Compound  Symmetry  Case  Method  Remark  Result
Pt2CdGa  P4/mmm  -  DFT (r2SCAN)  -  bulk modulus K 172 GPa
Sr2BaIn  P4mm  -  r²SCAN+SOC  -  E_form -0.29 eV atom⁻¹
InGaO3 II  -  -  DFT-LDA  -  GH 80.79 GPa; Young's modulus E in the Hill approximation 214.1 GPa; single-crystal elastic constant C11 303.4 GPa; single-crystal elastic constant C12 170.7 GPa; single-crystal elastic constant C13 146.1 GPa
Cs3SO4H  P-43m  -  PBEsol+D3  -  V/N 22.3 A^3/atom
CdZn2S2Se  C222  +1.5% biaxial strain in the (001) plane  hybrid DFT (HSE06)  -  distance from Cd to its farthest first-shell neighbor 2.582 angstrom; (001) out-of-plane strain -1.244 %
TaNi5Al4  P4/mmm  -  DFT (r2SCAN)  -  E_form -0.58 eV atom⁻¹
Fe6AlGaGe4  Immm  -  PBEsol+DMFT  -  largest long-lived d-shell local moment in the paramagnetic state 1.333 Bohr magnetons; maximum short-time (τ = 0) d-shell moment 2.070 Bohr magnetons; quasiparticle mass renormalization 3.163
Al3B4N7  R3m  at 10 GPa  DFT (r2SCAN)  -  lattice parameter a 2.775 angstrom; lattice constant c 47.80 angstrom; mass density 3.474 g/cm^3; average nearest-neighbour interatomic distance 1.604 angstrom; minimum first-shell distance around Al 1.768 angstrom; distance from Al to its farthest first-shell neighbor 1.853 angstrom
CuIn2BiSe2  I-4m2  -  PET-OMat-S+D3(BJ) (machine-learned potential)  -  E_form -0.15 eV atom⁻¹
NaZr2AsTe2  R-3m  -  DFT-LDA  -  E_form -1.14 eV atom⁻¹
Hf2TiMnAl3  P6mm  uniaxially strained by -1% along [11-20]  DFT (r2SCAN)  doubtful  density of electronic states g(E) within roughly 0.2 eV on either side of the Fermi level 0.477 states/eV per atom; spin polarization near EF 41.02 %; largest single-site spin moment (m_max) 3.405 Bohr magnetons; strain energy per atom 1.001 meV per atom; σ (uniaxial, tension positive) -1.853 GPa
Ag3CuAl2  P3m1  -  PET-OMat-S (machine-learned potential)  -  V/N 16.4 A^3/atom
KBa2TaO5  Immm  -  MACE-MPA-0 (machine-learned potential)  -  E_form -2.79 eV atom⁻¹
GeCu  P63/mmc  -  hybrid DFT (HSE06)  -  density of electronic states g(E) within roughly 0.2 eV on either side of the Fermi level 0.284 states/eV per atom
RbZnInBr6  P312  -  DFT (r2SCAN)  without LO-TO splitting  highest-frequency Γ mode without LO–TO splitting 196 1/cm
In6WO12  R-3  biaxially strained by -1.5% in the (0001) plane  DFT (r2SCAN)  -  calculated bandgap 2.81 eV